DFT results

Calculations on the gas-phase dissociative ionization e⁻ + MnMe(CO)4 → Mn(CO)4⁺ + CH3 + 2 e⁻ with r²SCAN-D4//ωB97X-D3(BJ) (remark: not checked against measurements; a ground state's spin is unsure) yield an Eth (thermochemical, 0 K) of 9.97 eV. With rev-vdW-DF2, we obtain for the CH₃CH₂CH₂ adsorbate on the Si/Ti-terminated Ti₅Si₃(0001) facet (remark: the program warned about an electronic state) a minimum adsorbate–surface C–Ti distance of 2.33 angstrom, a minimum adsorbate–surface H–Ti distance of 1.99 angstrom, a maximum C–C bond distance in the adsorbate of 1.54 angstrom and a C-H bond length of the adsorbed species of 1.14 angstrom. Calculations on a Ru_B center in cubic BN with HSE06 yield a PL FWHM (300 K, hole capture, initial charge 0) of 0.63 eV. With transition-state theory on rev-vdW-DF2//r²SCAN+rVV10, we obtain for the reaction [C4H7O]* + Ru(tmm)(CO)3 → [C4H7O]Ru(tmm)(CO)2* + CO (Ru(tmm)(CO)3 = tricarbonyl(trimethylenemethane)ruthenium) at a full inhibitor layer of butanal (bound by butanal → C4H7O* + ½ H2; 4.0 per nm²) on clean W(110) surface (in-plane cell area 1.48 nm², pressure of the gas 10 Pa) (remark: not checked against measurements; from a constrained structure, not a true saddle; the final products' energy is unknown; with estimated vibrations) a log₁₀ of the net reaction rate per surface site (s⁻¹) at 150 °C, side reactions ignored of -36.0, a log₁₀ of the net reaction rate per surface site (s⁻¹) at 250 °C, side reactions ignored of -29.8 and a log₁₀ of the net reaction rate per surface site (s⁻¹) at 350 °C, side reactions ignored of -25.5. With r²SCAN+rVV10//rev-vdW-DF2, we obtain for CH₃CCH adsorbate on the silicon-terminated (112) face of tetragonal-phase MoSi₂ (remark: the same calculation in rev-vdW-DF2 missed its lab check) an Ead (negative = bound) of -2.33 eV and a formation energy relative to CH₄(g) and H₂(g) of 2.98 eV. With r²SCAN ΔSCF on r²SCAN+rVV10 geometries, we obtain for a surface Hf atom (bonded to 6 O, and to Br of the adsorbate; 1.6 Å below the adsorbate-free surface's top heavy atom; one of 3 alike) beside intact adsorbed HfBr4 on hydroxylated m-HfO₂(1̄11) slab with 2.3 singly coordinated and 2.3 bridge-bonded OH groups per nm² of surface (adsorbed at an areal density of 0.76/nm²) (remark: its lab check passed, but had no case like this; at best metastable, as a reacted form is lower; a bond of the surface opens; less sure for a transition metal in a compound) a Hf 4f7/2 binding energy shift relative to the substrate peak of 0.13 eV, a Hf 4f7/2 CLS in the initial-state approximation, relative to the substrate peak of 0.17 eV and a Hf 4f7/2 XPS shift due to final-state effects, measured from the substrate's own peak of -0.04 eV. With rev-vdW-DF2//r²SCAN+rVV10, we obtain for a rearranged OH-bearing amorphous InGaZnO₄ slab with 6.9 Br atoms per nm² in place of OH (surface unit cell of 1.16 nm²) (remark: a rebuilt layer, which a real surface needn't reach; one patch of a glass that a learned potential made) a vacuum level shift relative to the unmodified surface, referenced to the electrostatic potential deep in the slab of 1.16 eV. With ωB97X-D3(BJ), we obtain for gaseous WOCl4(OH2)⁺ (doublet, cation of: aquatetrachlorooxotungsten) a zero-point energy of 0.924 eV. Calculations on the reaction HfI4 → HfI3* + I* at a full inhibitor layer of acetic acid (bound by AcOH → C2H3O2* + ½ H2; 6.7 per nm²), less one molecule per cell, on clean Cu(111) surface (in-plane cell area 1.48 nm², pressure of the gas 10 Pa) with transition-state theory on rev-vdW-DF2//r²SCAN+rVV10 (remark: not checked against measurements; from a constrained structure, not a true saddle; the inhibitors move aside, over an unknown barrier; the top may be a constrained point on the way into the layer; with estimated vibrations) yield an activation energy for reaction out of the adsorbed state from the Arrhenius equation at 250 °C of 0.85 eV, a log10[k(250 °C)/s⁻¹] for the adsorbed precursor state reacting of 5.9, a base-10 logarithm of the reverse rate coefficient in s⁻¹ at 250 °C of -11.4 and a log10 γ (γ = reaction probability per collision) at 250 °C of -7.4. With r²SCAN ΔSCF on r²SCAN+rVV10 geometries, we obtain for a C atom (in a molecule with no bond to the surface; bonded to 2 H, N and C; one of 4 alike) of intact adsorbed Zr(NEtMe)4 on amorphous SiO₂ with a surface OH density of 4.1 nm⁻² (adsorbed at an areal density of 0.69/nm²) (remark: not checked against measurements; one small patch, and a learned potential made the glass; the surface is metastable, as it has a lower form; at best metastable, as a reacted form is lower) a core-level C 1s binding-energy shift (relative to C bonded to 2 H, N and C in gaseous Zr(NEtMe)4) of 0.14 eV, an initial-state part of the C 1s shift (relative to C bonded to 2 H, N and C in gaseous Zr(NEtMe)4) of 0.89 eV and a final-state (screening) part of the C 1s shift (relative to C bonded to 2 H, N and C in gaseous Zr(NEtMe)4) of -0.75 eV. With r²SCAN+rVV10, we obtain for an N atom (bonded to 2 C and Si, and to Al of the surface; one of 2 alike) of intact adsorbed SiMe2(NMe2)2 on clean AlN(101̄0) surface (adsorbed at an areal density of 1.08/nm²) (remark: at best metastable, as a reacted form is lower) a bond distance R(N–C) of 1.50 angstrom, a bond distance R(N–Si) of 1.82 angstrom, an interatomic distance of the N-Al bond (adsorbate to substrate) of 2.12 angstrom and a vertical offset Δz from the highest non-H atom of the pre-adsorption surface of 2.1 angstrom. With LDA, we obtain for sphalerite-type AlN with Sc occupying 41.7% of the cation sublattice (cell and ions relaxed to zero stress, single Al₂₈Sc₂₀N₄₈ SQS cell) (remark: not checked against measurements) a total energy difference with respect to the wurtzite phase of 154.1 meV per formula unit. With transition-state theory on RPBE//r²SCAN+rVV10, we obtain for the etch step (*Si)GeH2Cl + HF(g) → *SiH + GeH2ClF(g) (HF breaking the last Ge-Si back bond) on H-terminated Si(111) (one H per surface Si atom) (1.15 nm² supercell) (remark: r2SCAN+rVV10 missed its lab check on barriers) a log10 reaction rate (s⁻¹ per free site, from gas, 1 Torr, 25 °C) of -26.6, a log10 reaction rate (s⁻¹ per free site, from gas, 1 Torr, 250 °C) of -14.0 and a log10 reaction rate (s⁻¹ per free site, from gas, 1 Torr, 600 °C) of -7.1. Calculations on H–O bond scission of OH* to H* + O* over Ru(101̄1) with r²SCAN+rVV10//rev-vdW-DF2 (remark: not checked against measurements) yield a reaction energy with each species adsorbed separately of -0.61 eV. Calculations on magnesium-doped ZrO₂ in the polar Pca2_1 phase, Mg on 3.12% of cation sites with compensating V_O on 1.56% of O sites ((111) film, in-plane biaxial strain -1%, a single quasi-random Zr₃₁MgO₆₃ configuration, best (lowest) unconstrained path found for reversing P in 32 f.u.) with HSE06 on r²SCAN+rVV10 geometries yield a computed Eg (at the transition state) of 5.4 eV. With B2GP-PLYP-D3(BJ)//ωB97X-D3(BJ), we obtain for gaseous SiF (name: fluorosilylidyne radical) an adiabatic ionization energy (AIE) of 7.34 eV and an AEA of 0.77 eV.